{"compound": "alpha-Al2O3", "system": "Al-site Ag, charge +1, spin 1/2, about C1 symmetry, nucleus: O with 3 Al at 1.83 to 1.94 Å and 1 Ag at 2.07 Å, 2.07 Å from the atom with the most spin", "method": "DD-PBE0 on HSE06 geometries", "¹⁷O isotropic hyperfine coupling constant [MHz]": -65.8, "uniaxial hyperfine constant b of the oxygen-17 nucleus (A∥ = a + 2b) [MHz]": -40.0, "nuclear quadrupole coupling constant of ¹⁷O [MHz]": -4.25, "atomic spin population (Voronoi partitioning) [electrons]": 0.226}
{"compound": "cubic Y2O3", "space_group": "Ia-3, #206", "system": "Y-site Hf adjacent to Y-site Zr, charge +1, spin 1/2, on the Y site with 6 O at a mean 2.28 Å and the Y site with 6 O at a mean 2.28 Å, about C1 symmetry, nucleus: O with 1 Hf at 2.09 Å, 1 Zr at 2.21 Å and 2 Y at 2.37 to 2.44 Å, 2.21 Å from the atom with the most spin", "method": "HSE06", "¹⁷O isotropic hyperfine coupling constant [MHz]": -13.2, "uniaxial hyperfine constant b of the oxygen-17 nucleus (A∥ = a + 2b) [MHz]": -4.08, "nuclear quadrupole coupling constant of ¹⁷O [MHz]": 0.85, "η_EFG": 0.75, "atomic spin population (Voronoi partitioning) [electrons]": 0.074, "PAW-sphere s spin population of the atom [electrons]": 0.001}
{"compound": "ordered Hf0.5Zr0.5O2", "space_group": "Pc, #7", "system": "Hf-site La adjacent to Hf-site Sc, polar orthorhombic phase, Hf and Zr in alternate (001) planes, charge -1, spin 1/2, about C1 symmetry, nucleus: O with 1 O at 2.08 Å, 2 Zr at 2.17 to 2.29 Å, 1 Hf at 2.20 Å and 1 Sc at 2.31 Å, 2.08 Å from the atom with the most spin", "method": "DD-PBE0 on HSE06 geometries", "remark": "this charge is never the stable one", "¹⁷O isotropic hyperfine coupling constant [MHz]": -77.2, "uniaxial hyperfine constant b of the oxygen-17 nucleus (A∥ = a + 2b) [MHz]": -65.1, "nuclear quadrupole coupling constant of ¹⁷O [MHz]": -6.43, "atomic spin population (Voronoi partitioning) [electrons]": 0.401}
{"compound": "alpha-quartz SiO2", "system": "Si-site Al adjacent to Si-site Sn, charge +1, spin 1, about C1 symmetry, nucleus: O with 1 Si at 1.68 Å and 1 Al at 1.79 Å, 2.76 Å from the atom with the most spin", "method": "DD-PBE0 on HSE06 geometries", "remark": "HSE06, which gave the structure, may spread the hole too far", "¹⁷O isotropic hyperfine coupling constant [MHz]": -30.2, "uniaxial hyperfine constant b of the oxygen-17 nucleus (A∥ = a + 2b) [MHz]": -65.4, "nuclear quadrupole coupling constant of ¹⁷O [MHz]": -14.5, "atomic spin population (Voronoi partitioning) [electrons]": 0.866}
{"compound": "MgO", "system": "Mg-site Al adjacent to a vacant Mg site, charge 0, spin 1/2, about Cs symmetry, nucleus: O with 6 Mg at 2.08 to 2.14 Å, 2.94 Å from the atom with the most spin, mean of 2 alike", "method": "r²SCAN on HSE06 geometries", "remark": "HSE06, which gave the structure, may spread the hole too far; its structure isn't quite that of the measured centre; in a test radical the isotropic part was over 25% off the all-electron value", "¹⁷O isotropic hyperfine coupling constant [MHz]": -3.20, "uniaxial hyperfine constant b of the oxygen-17 nucleus (A∥ = a + 2b) [MHz]": -5.18}
{"compound": "monoclinic HfO2", "system": "Hf-site Ba adjacent to Hf-site Nb, charge -2, spin 1/2, about C1 symmetry, nucleus: O with 1 Nb at 2.06 Å and 2 Hf at 2.07 to 2.13 Å, 2.06 Å from the atom with the most spin", "method": "r²SCAN on HSE06 geometries", "remark": "in a test radical the isotropic part was over 25% off the all-electron value", "¹⁷O isotropic hyperfine coupling constant [MHz]": -0.90, "uniaxial hyperfine constant b of the oxygen-17 nucleus (A∥ = a + 2b) [MHz]": -3.58}
{"compound": "monoclinic Ga2O3", "system": "Ga-site Ca adjacent to Ga-site Li, charge -2, spin 1/2, on the Ga site with 4 O at a mean 1.84 Å and the Ga site with 6 O at a mean 2.00 Å, about C1 symmetry, nucleus: O with 3 Ga at 1.84 to 1.96 Å, 2.76 Å from the atom with the most spin", "method": "DD-PBE0 on HSE06 geometries", "¹⁷O isotropic hyperfine coupling constant [MHz]": -4.03, "uniaxial hyperfine constant b of the oxygen-17 nucleus (A∥ = a + 2b) [MHz]": -3.34, "nuclear quadrupole coupling constant of ¹⁷O [MHz]": 7.00, "atomic spin population (Voronoi partitioning) [electrons]": 0.016}
{"compound": "rutile GeO2", "space_group": "P42/mnm", "system": "Cd on Ge's site, charge -1, spin 1/2, about D2h symmetry, nucleus: O with 2 Ge at 1.79 Å and 1 Cd at 2.11 Å, 2.11 Å from the atom with the most spin, mean of 2 alike", "method": "DD-PBE0 on HSE06 geometries", "¹⁷O isotropic hyperfine coupling constant [MHz]": 8.43, "uniaxial hyperfine constant b of the oxygen-17 nucleus (A∥ = a + 2b) [MHz]": -0.08, "atomic spin population (Voronoi partitioning) [electrons]": -0.005}
{"compound": "tetragonal HfSiO4", "space_group": "I41/amd, #141", "system": "Si-site B adjacent to Si-site P, charge -1, spin 1/2, about C1 symmetry, nucleus: O with 1 P at 1.60 Å and 2 Hf at 2.21 to 2.27 Å, 1.6 Å from the atom with the most spin", "method": "r²SCAN on HSE06 geometries", "remark": "this charge is never the stable one; in a test radical the isotropic part was over 25% off the all-electron value", "¹⁷O isotropic hyperfine coupling constant [MHz]": -22.3, "uniaxial hyperfine constant b of the oxygen-17 nucleus (A∥ = a + 2b) [MHz]": -4.36}
{"compound": "tetragonal rutile SnO2", "system": "Sn-site Ca, charge +1, spin 3/2, about Cs symmetry, nucleus: O with 2 Sn at 2.13 to 2.14 Å and 1 Ca at 2.32 Å, with the most spin, mean of 3 alike", "method": "r²SCAN on HSE06 geometries", "remark": "the ground state is unsure; in a test radical the isotropic part was over 25% off the all-electron value", "¹⁷O isotropic hyperfine coupling constant [MHz]": -28.6, "uniaxial hyperfine constant b of the oxygen-17 nucleus (A∥ = a + 2b) [MHz]": -36.8}
{"compound": "monoclinic ZrO2", "space_group": "P21/c", "system": "Nb on Zr's site next to Sr on Zr's site, charge -2, spin 1/2, about C1 symmetry, nucleus: O with 1 Nb at 1.94 Å, 1 Zr at 1.99 Å and 1 Sr at 2.29 Å, 1.94 Å from the atom with the most spin", "method": "HSE06", "¹⁷O isotropic hyperfine coupling constant [MHz]": 2.50, "uniaxial hyperfine constant b of the oxygen-17 nucleus (A∥ = a + 2b) [MHz]": -1.92, "nuclear quadrupole coupling constant of ¹⁷O [MHz]": 2.39, "η_EFG": 0.36, "atomic spin population (Voronoi partitioning) [electrons]": 0.008, "p contribution to the site's PAW-sphere spin magnetisation [electrons]": -0.007}
{"compound": "anatase TiO2", "system": "O-site N adjacent to Ti-site Y, charge +1, spin 1/2, about Cs symmetry, nucleus: O with 3 Ti at 1.91 to 1.99 Å, 2.7 Å from the atom with the most spin, mean of 2 alike", "method": "HSE06", "¹⁷O isotropic hyperfine coupling constant [MHz]": -4.82, "uniaxial hyperfine constant b of the oxygen-17 nucleus (A∥ = a + 2b) [MHz]": -2.79, "atomic spin population (Voronoi partitioning) [electrons]": 0.016, "PAW-sphere s spin population of the atom [electrons]": 0.001, "p contribution to the site's PAW-sphere spin magnetisation [electrons]": 0.013}
{"compound": "zinc-blende InP", "space_group": "F-43m", "system": "O on P's site next to a vacancy of In, charge -1, spin 1/2, about Cs symmetry, nucleus: O with 3 In at 2.18 Å, part of the defect, 4.82 Å from the atom with the most spin", "method": "PBEsol on HSE06 geometries", "¹⁷O isotropic hyperfine coupling constant [MHz]": 0.45, "uniaxial hyperfine constant b of the oxygen-17 nucleus (A∥ = a + 2b) [MHz]": -0.14, "nuclear quadrupole coupling constant of ¹⁷O [MHz]": 6.88, "atomic spin population (Voronoi partitioning) [electrons]": 0.001}
{"compound": "Si2N2O", "space_group": "Cmc21", "system": "C on N's site next to N on O's site, charge -1, spin 1/2, about C1 symmetry, nucleus: O with 2 Si at 1.62 to 1.63 Å, 2.81 Å from the atom with the most spin", "method": "PBEsol on HSE06 geometries", "¹⁷O isotropic hyperfine coupling constant [MHz]": -6.06, "uniaxial hyperfine constant b of the oxygen-17 nucleus (A∥ = a + 2b) [MHz]": -3.58, "nuclear quadrupole coupling constant of ¹⁷O [MHz]": -4.76, "atomic spin population (Voronoi partitioning) [electrons]": 0.023}